First-principles data

When the recoil ejection of SiF3 from the surface of slab of Si(100)-(2×1) with each dimer atom capped by one H and HF subsequently added at an areal density of 2.5 nm⁻² (kick along the outward normal to the group SiF3 as a whole, which has 1 Si-Si bond to the surface and whose Si lies 0.93 Å below the highest atom, 1.18 nm² cell at 0 K, one trajectory after a recoil of 4.07 eV) is calculated with r²SCAN molecular dynamics, the kinetic energy of the SiF3 along the normal (at 17.8 fs) is 3.47 eV, the kinetic energy of the SiF3 along the normal (at 37.3 fs) is 2.51 eV, the kinetic energy of the SiF3 along the normal (at 59.8 fs) is 1.59 eV, the kinetic energy of the SiF3 along the normal (at 91.3 fs) is 0.74 eV and the kinetic energy of the SiF3 along the normal (at 140.8 fs) is 0.30 eV.